the reaction CH3NH2* → CH3NH* + H* on Si-terminated CoSi2(111) | harmonic transition-state theory on RPBE//rev-vdW-DF2 | 200 °C forward rate constant, log10(k/s⁻¹) 4.2 | 300 °C forward rate constant, log10(k/s⁻¹) 5.7 | 400 °C forward rate constant, log10(k/s⁻¹) 6.8 | log10 of the reverse rate coefficient in s⁻¹ per surface site at 300 °C, for unit coverages of the reacting species 4.7 | reactive sticking coefficient at 300 °C (log10) -6.5
Ir_4 on O-terminated TiN(111), O filling every site of the next N layer, minimum-energy piled-up or vertical arrangement | r²SCAN+rVV10 (remark: an idealized termination) | minimum Ir-Ir interatomic distance in the cluster 2.30 Å | closest contact with a surface O atom 2.03 Å | Σq_Bader over the cluster atoms 0.52 e | cluster-projected net spin moment, Hirshfeld scheme 3.8 μB | adhesion energy relative to the free cluster frozen in its supported geometry (positive = bound) 3.04 eV
amorphous Al₂O₃ with 7.2 OH/nm², reaction O-H* + AlMe3 → O-AlMe2* + CH4 (AlMe3 = trimethylaluminium) at a full inhibitor layer of acetic acid (bound by AcOH + OH* → C2H3O2* + H2O; 5.4 per nm²), A = 1.11 nm² per cell | ωB97M-V//r²SCAN+rVV10 (remark: not checked against measurements; from a constrained structure, not a true saddle; one patch of a glass that a learned potential made; the reference layer relaxed to a lower form; the slab has a lower form) | ΔETS (vs. separated reactants) -0.10 eV | reaction barrier from the adsorbed state 1.25 eV | transition-state destabilization by the inhibitor (positive if raised), inhibited minus uninhibited surface at their respective best sites 1.23 eV
am-Ga₂O₃, Ga atom (bonded to 5 O at 1.83 to 2.05 Å), defect-free quenched configuration #4 | r²SCAN (remark: such values missed their lab check; a learned potential made the glass) | quadrupole interaction constant C_Q of the ⁷¹Ga nucleus 9.7 MHz | ηQ 0.52
InGaZnO₄ in the R3m structure with 25% Hf occupancy of the In positions (dopant density 3.1×10²¹ cm⁻³), non-SOC calculation, crystal with distinct Ga and Zn layers, ordered array of charge-neutral dopants, undoped lattice constants from r2SCAN | TASK on r²SCAN geometries (remark: the same calculation in HSE06 missed its lab check) | calculated carrier-induced bandgap shift at matched electron density (undoped host, uniform neutralising background) -0.074 eV | optical gap widening in a charged cell of the undoped host with as many extra electrons and a uniform positive background 1.866 eV | optical mass m_opt with the donors replaced by host atoms and jellium at the same free-electron count 0.649 m₀ | bare plasma energy of the jellium-doped host at the same electron density 2.55 eV
amorphous InZnO_x (In/Zn = 2/1), O atom (bonded to 3 In and 1 Zn; 2.65 Å from the defect) at interstitial H (charge -1; as a hydroxyl; nearest metals Zn at 2.6 Å, In at 2.7 Å, In at 2.8 Å, Zn at 2.9 Å and In at 3.1 Å) | LAK on r²SCAN geometries (remark: such values missed their lab check; a learned potential made the glass; it may ionize in a larger cell; metals trap two of the electrons, and in HSE06 such forms are almost never as stable as charge +1) | C_Q(¹⁷O) 3.45 MHz
wurtzite GaN with Zn on 8.33% of the cation sites and Zr on 8.33% of the cation sites, stress-free, one quasi-random Ga40Zn4Zr4N48 cell, single domain | r²SCAN (remark: not checked against measurements) | stiffness tensor element c11 324 GPa | stiffness tensor element c12 134 GPa | stiffness tensor element c13 104 GPa | stiffness tensor element c33 331 GPa | stiffness tensor element c44 85 GPa
Al7 B1 N8 (Cm, no. 8), Ti_{Al} center, ordered alloy, Wyckoff position 4b, coordinated by 4 N at an average distance of 1.90 Å | HSE | nearest-neighbor Ti-N distance (charge state +1) 1.87 Å | Δr(Ti) from the lattice site, q = +1 0.07 Å | nearest-neighbor Ti-N distance (charge state 0) 1.96 Å | Δr(Ti) from the lattice site, q = 0 0.09 Å | nearest-neighbor Ti-N distance (charge state -1) 2.01 Å | Δr(Ti) from the lattice site, q = -1 0.25 Å
amorphous indium gallium zinc oxide with an atomic ratio of In:Ga:Zn = 2:1:3, O atom (of a hydroxyl; neighbours Zn at 2.00 Å (which has 4 O), In at 2.14 Å (5 O), In at 2.15 Å (5 O); H at 0.980 Å; 0.98 Å from the defect) at an O vacancy holding two H (charge +2; as one H on metal and a hydroxyl; the missing O was bonded to 1 In and 3 Zn; nearest metals Zn at 1.7 Å, Zn at 2.2 Å, Zn at 2.2 Å, In at 2.5 Å and Zn at 3.0 Å) | LAK ΔSCF on r²SCAN geometries (remark: a learned potential made the glass; without the cell's charged background, about 0.2 eV higher per unit of positive charge) | O 1s binding energy relative to the average for oxygen in the defect-free film 2.11 eV
α-cristobalite SiO2(101) with 4.9 single silanols per nm², ordered monolayer of the aminosilane C6H17NSi (O-H* + R-SiMe2(NMe2) → O-SiMe2R* + HNMe2, R = ethyl), 2.45 molecules per nm², 2 per cell | rev-vdW-DF2 (remark: this kind of calculation missed its lab check) | monolayer thickness (top atom of the uncoated surface to top atom of the molecules, excluding H) 3.1 Å
β-Si₃N₄(0001) (NH₂: 6.0 nm⁻², NH: 6.0 nm⁻²), etch step (*N)2(*NH)SiH + HF(g) → (*N)2SiHF···*NH2 (HF adding across the Si-N back bond (to *NH)), simulation cell of 1.50 nm² | rev-vdW-DF2//r²SCAN+rVV10 (remark: r2SCAN+rVV10 missed its lab check on barriers; a higher saddle may lie on the way) | activation energy Ea with respect to the adsorbed reactant state 1.07 eV | transition state energy ETS referenced to the free reactants 0.35 eV | reverse barrier 0.31 eV
bare Mo(110) surface, reaction MoO2(acac)2 → MoO2(acac)2* (between the inhibitors; MoO2(acac)2 = bis(acetylacetonato)dioxomolybdenum) at a full inhibitor layer of bis(dimethylamino)dimethylsilane (bound by SiMe2(NMe2)2 → SiC6H17N2* + ½ H2; 2.0 per nm²), A = 1.54 nm² per cell | rev-vdW-DF2//r²SCAN+rVV10 (remark: not checked against measurements; the inhibitors move aside, over an unknown barrier; the top may be a constrained point on the way into the layer) | ΔETS (vs. separated reactants) 0.34 eV
reaction Ru(EtCp)(dmpd)* → Ru(cyclo[C(CHCH3)CHCHCHCH])(dmpd)* + H* on Ru(0001) precovered with 1.3 dmpd per nm², 1.59 nm² cell, dmpd: 2,4-dimethylpentadienyl | RPBE//rev-vdW-DF2 (remark: it binds differently on the clean surface) | TS energy shift, covered minus clean surface, gas-referenced 0.86 eV
H absorbed interstitially just beneath the CoSi(100) surface with Co/Si termination, 1.3 H atoms/nm², lowest-energy site 2.15–4.3 Å below the surface | RPBE on rescaled rev-vdW-DF2 geometries (remark: the same calculation in rev-vdW-DF2 missed its lab check on pure metals) | energy difference ΔE with respect to H at the surface adsorption site 0.99 eV
reaction cyclo[CH2CH2CH2CHCH]* → cyclo[CH2CH2CHCHCH]* + H* on Al-terminated γ-TiAl(110) | r²SCAN+rVV10//rev-vdW-DF2 (remark: not checked against measurements; the slab's lower magnetic state isn't used) | reaction energy for separately adsorbed reactants and products -0.04 eV
B2 Co1 Mo2 (Immm, no. 71), relaxed using the r2SCAN functional, a the shortest axis and c the longest | PBEsol + Boltzmann transport with a constant mean free path (remark: the same calculation in r2SCAN missed its lab check) | apparent carrier conc. n_Hall at 295 K (from magnitude of avg. RH) 15.0 ×10²² cm⁻³ | Hall mobility per nm of mean free path at 295 K 0.389 cm2/V·s
the gas-phase ion-pair formation e⁻ + TiCl3(OH) → TiCl3⁺ + OH⁻ + e⁻ | r²SCAN-D4//ωB97X-D3(BJ) (remark: not checked against measurements) | 0 K thermochemical threshold energy 11.63 eV
InGaZnO₄ in a low-density amorphous state at 4.75 g/cm³, O atom (neighbours Ga at 1.85 Å (which has 3 O), Ga at 1.88 Å (4 O), In at 2.16 Å (5 O); 3.07 Å from the defect) at an O vacancy (charge +1; the missing O was bonded to 1 In and 2 Ga; nearest metals Ga at 1.9 Å, In at 2.2 Å, Ga at 2.6 Å, Zn at 3.2 Å and Zn at 3.3 Å) | LAK on r²SCAN geometries (remark: not checked against measurements; a learned potential made the glass; this form is never the stable one in HSE06) | ¹⁷O a_iso -63.3 MHz | smallest-magnitude principal value of the ¹⁷O hyperfine tensor -54.7 MHz | intermediate-magnitude principal value of the ¹⁷O hyperfine tensor -54.9 MHz | largest-magnitude principal value of the ¹⁷O hyperfine tensor -80.3 MHz
AlN(0001), with NH2 on three in four of the top Al atoms and NH3 on the rest, reaction BuPO3H2 → PC4H10O3* + H* (BuPO3H2 = butylphosphonic acid), 1.00 nm² cell, gas at 10 Pa | transition-state theory on ωB97M-V//r²SCAN+rVV10 (remark: r2SCAN+rVV10 missed its lab check on sticking probabilities; no saddle was found; the polar slab has an unscreened field; the product can fall back, so it assumes a further step that takes 1 s) | log10(net TOF / s⁻¹) at 150 °C, without competing reactions 1.3 | log10(net TOF / s⁻¹) at 250 °C, without competing reactions -2.0 | log10(net TOF / s⁻¹) at 350 °C, without competing reactions -4.2 | log10(net TOF / s⁻¹) at 450 °C, without competing reactions -5.8
TiF(NH₃)⁻ formation by electron attachment to gas-phase TiF₂(NH₃) with loss of a neutral fluorine atom | B2GP-PLYP-D3(BJ)//ωB97X-D3(BJ) (remark: not checked against measurements; spin-contaminated) | 0 K thermochemical threshold energy 6.21 eV
molybdenite (MoS₂) (P6₃/mmc, no. 194), Zn_{Mo} center, under the most favourable growth conditions for the dopant, Δμ_Zn = -1.95 eV and Δμ_Mo = -2.97 eV relative to the elemental phases | r²SCAN+rVV10 with HSE06 band edges (remark: an unsure finite-size correction; not checked against measurements) | defect formation energy ΔHD,q (q = -3, EF = EV) 7.22 eV
an isolated pair of neutral In and Tl atoms, lowest electronic state found, relative to the separate atoms | scalar-relativistic MP2 (remark: not checked against measurements) | interatomic potential at 0.9 Å 529.8 eV | interatomic potential at 1 Å 338.5 eV | interatomic potential at 1.1 Å 221.0 eV
ordered Hf₀.₅Zr₀.₅O₂ (Pc, no. 7), Al_{Hf}-F_{O}, ordered alloy, ground-state structure in each charge state | HSE (remark: the supercell may bias an open shell's anisotropy; not checked against measurements) | lowest principal elastic dipole moment at charge -1 and EF = Ev (positive sign: defect expands the lattice) -1.9 eV | elastic dipole P_mid (intermediate eigenvalue, positive for outward expansion of the crystal), charge -1, EF = VBM 1.3 eV | largest principal value of the elastic dipole tensor in charge state -1 with the Fermi level at the VBM (positive for lattice expansion) 5.0 eV
CH₃C(CH)CH₃(ads) on CoAl(110) with Al/Co termination | r²SCAN+rVV10//rev-vdW-DF2 (remark: the same calculation in rev-vdW-DF2 missed its lab check; the slab's lower magnetic state isn't used) | ΔEf [CH₄(g)/H₂(g) reference] 2.88 eV